Computed values

amorphous SiO2 with 4.1 × 10¹⁴ OH groups/cm², reaction O-H* + O-Sn(iPr)(NMe2)2* → (O)2Sn(iPr)(NMe2)* + HNMe2 (later ligand exchange; following O-H* + Sn(iPr)(NMe2)3 → O-Sn(iPr)(NMe2)2* + HNMe2; the grafted Sn is bonded to one O of the surface), cell area 1.45 nm² | rev-vdW-DF2//r²SCAN+rVV10 (remark: r2SCAN+rVV10 missed its lab check on barriers; may be largely strain; one patch of a glass that a learned potential made) | barrier height ΔE‡: 0.24 eV | backward activation energy from the adsorbed product complex: 0.40 eV | overall Ea (max. rise from any state to a later state, incl. desorption): 0.74 eV
a-Si3N4 surface at coverages of 4.3 nm⁻² for NH2 and 4.3 nm⁻² for NH, etch step (*N)2(*NH)Si(OH) + H2O(g) → (*N)(*NH)Si(OH)2 + *NH (H2O breaking the Si-N back bond (to *N), with a neighbouring group of the surface as the proton's relay), at the silicon atom that originally has one 1.64 Å Si-O bond and 1.71, 1.79 and 1.86 Å Si-N bonds, losing the 1.86 Å bond, 1.16 nm² per cell | rev-vdW-DF2//r²SCAN+rVV10 (remark: r2SCAN+rVV10 missed its lab check on barriers; a higher saddle may lie on the way; a lower path may exist; its edge-sharing tetrahedra may be unusually reactive; one patch of a glass that a learned potential made; one site of one small amorphous model; the surface is metastable, as it has a lower form) | activation energy from the adsorbed state: 1.56 eV | TS energy relative to isolated reactants: 0.91 eV | reverse barrier: 2.54 eV
Si(111) capped by a monolayer of H, one on each topmost Si, etch step Cl2(g) → Cl (on a further Si) + Cl (on its neighbour Si), with the surface's Si-Si and Si-Si parted, and Si-H formed (the first reaction of Cl2 near the Si-Si back bond of (*Si)3SiH), 1.15 nm² supercell | HSE06-D3(BJ)//r²SCAN+rVV10 (remark: r2SCAN+rVV10 missed its lab check on barriers; another bond may react more easily; its electronic state is in doubt) | activation energy from the adsorbed state: 0.84 eV | transition state energy with respect to the separated reactants: 0.60 eV | reverse barrier: 1.61 eV | overall barrier height, max(Ej − Ei) for state j after state i: 0.84 eV
Ge(100)-(2×1) surface with one OH and one H per dimer (all OH on the same side of the dimer row), etch step (*Ge)2(*GeH)Ge(OH) + HCl(g) → (*Ge)(*GeH)GeCl(OH) + *GeH (HCl breaking the Ge-Ge back bond), at the Ge that loses its 2.45 Å bond, starting from O at 1.80 Å and Ge at 2.44, 2.45, 2.52 Å, 1.28 nm² surface cell | rev-vdW-DF2//r²SCAN+rVV10 (remark: r2SCAN+rVV10 missed its lab check on barriers; a higher saddle may lie on the way; a lower path may exist; a proton is already shared or passed in the adsorbed state; the saddle covers only a later part of the step) | activation energy from the adsorbed state: 2.10 eV